* Bi(OtBu)3 adsorbed on bare Cu(111), molecularly adsorbed at 0.67 per nm²: vdW-DF2 length of the shortest adsorbate-to-surface Bi-Cu bond 2.65 Å